r²SCAN predicts that GaAl3S4Te2 (Cm, No. 8) has a mean distance from the Al site to its 4 nearest neighbours of 2.388 Å. r²SCAN predicts that AlTlCl2F4 (C2/m, No. 12) has a mean distance from the Al site to its 4 nearest neighbours of 1.764 Å.